| crystal | system | theory | remark | result |
|---|---|---|---|---|
| clean Si(100)-p(2×2) surface with asymmetric dimers | surface Si atom (bonded to 3 Si, and to Ga of the adsorbate; 0.2 Å below the adsorbate-free surface's top heavy atom) beside reacted GaEt3 (split into C4H10Ga (on Si) and C2H5 (on Si)), coverage 0.85 per nm² | PBEsol ΔSCF on r²SCAN+rVV10 geometries | its lab check passed, but had no case like this; other products may be lower | binding energy E<sub>b</sub> of the silicon 2p3/2 level with respect to the vacuum level of the surface without adsorbates (calibrated to one measured line) 104.06 eV; silicon 2p3/2 core-electron binding energy shift (ΔCEBE) from the same level in the substrate -0.28 eV |
| dried amorphous SiO2, with strained, exposed Si and 1.4 free OH per nm² | surface Si atom (bonded to 3 O, and to O of the adsorbate; 1.0 Å below the adsorbate-free surface's top heavy atom) beside adsorbed atomic O, coverage 0.69 per nm² | r²SCAN ΔSCF on r²SCAN+rVV10 geometries | its lab check passed, but had no case like this; one small patch, and a learned potential made the glass; the surface is metastable, as it has a lower form; a bond of the surface opens | binding energy E<sub>b</sub> of the silicon 2p3/2 level with respect to the vacuum level of the surface without adsorbates (calibrated to one measured line) 109.01 eV; silicon 2p3/2 core-electron binding energy shift (ΔCEBE) from the same level in the substrate 0.20 eV; initial-state component of the Si 2p3/2 binding energy shift with respect to the substrate line 0.12 eV; Si 2p3/2 final-state shift vs. the substrate line 0.08 eV |
| (2×2)-O_fcc/Ir(111) at θ_O = 0.25 | Si atom (bonded to 4 Cl) of intact adsorbed SiCl4, coverage 0.98 per nm² | PBEsol ΔSCF on r²SCAN+rVV10 geometries | its lab check passed, but had no case like this; at best metastable, as a reacted form is lower | Si 2p3/2 binding energy (referenced to the Fermi level, calibrated to one measured line) 102.96 eV |
| bare (010) surface of NiSi (space group Pnma, b < a and b < c) | surface Si atom (bonded to 4 Ni and Si, and to S of the adsorbate; 0.1 Å above the adsorbate-free surface's top heavy atom) beside reacted H2S (split into SH (on Si) and H (on Si)), coverage 0.89 per nm² | RPBE ΔSCF on r²SCAN+rVV10 geometries | its lab check passed, but had no case like this; the thin slab distorts; the surface is metastable, as it has a lower form; other products may be lower | Si 2p3/2 binding energy (referenced to the Fermi level, calibrated to one measured line) 99.62 eV; silicon 2p3/2 core-electron binding energy shift (ΔCEBE) from the same level in the substrate -0.05 eV |
| clean Ru(0001) surface | Si atom (bonded to 3 Cl and Si; one of 2 alike) of intact adsorbed Si2Cl6, coverage 0.99 per nm² | RPBE ΔSCF on r²SCAN+rVV10 geometries | its lab check passed, but had no case like this; at best metastable, as a reacted form is lower | Si 2p3/2 binding energy (referenced to the Fermi level, calibrated to one measured line) 102.67 eV |
| bare W(110) | Si atom (in SiH2; bonded to 2 H, and to 3 W of the surface) of the adsorbed product of the step SiH4 → SiH3* + H*, coverage 0.88 per nm² | r²SCAN ΔSCF on r²SCAN+rVV10 geometries | its lab check passed, but had no case like this; the product may have lower forms | Si 2p3/2 binding energy (referenced to the Fermi level, calibrated to one measured line) 99.67 eV |
| gaseous dimethoxydimethylsilane (SiMe2(OMe)2) | Si atom (bonded to 2 O and 2 C), isolated molecule | HSE06 ΔSCF on r²SCAN+rVV10 geometries | - | binding energy E<sub>b</sub> of the silicon 2p3/2 level with respect to the vacuum level on a scale anchored to one measured peak 106.85 eV; Si 2p3/2 chemical shift referenced to the silicon atom bonded to 4 H in the free SiH<sub>4</sub> molecule -0.25 eV |
| NH<sub>2</sub>/NH-terminated β-Si<sub>3</sub>N<sub>4</sub>(0001) with 6.0 NH<sub>2</sub> nm⁻² and 6.0 NH nm⁻² | Si atom (in Cl2Si; bonded to 2 Cl, and to N of the surface) of the adsorbed product of the step N-SiCl3* + H → N-SiCl2* + HCl (earlier: SiCl4 binds at N-H and loses Cl as HCl), coverage 0.67 per nm² | r²SCAN ΔSCF on r²SCAN+rVV10 geometries | its lab check passed, but had no case like this; the product may have lower forms; less sure, as electrons probably drifted into a level that the hole pulls down | binding energy E<sub>b</sub> of the silicon 2p3/2 level with respect to the vacuum level of the surface without adsorbates (calibrated to one measured line) 106.32 eV; silicon 2p3/2 core-electron binding energy shift (ΔCEBE) from the same level in the substrate 1.65 eV; Si 2p3/2 final-state shift vs. the substrate line 0.04 eV |